According to G0W0@r²SCAN (with r²SCAN's spin-orbit coupling added), CsVF6 (R-3) has a computed spin-orbit-corrected G0W0 minimum direct gap of 6.86 eV and a computed energy difference between the lowest direct and fundamental quasiparticle gaps (G₀W₀ including spin–orbit coupling) of 0.03 eV.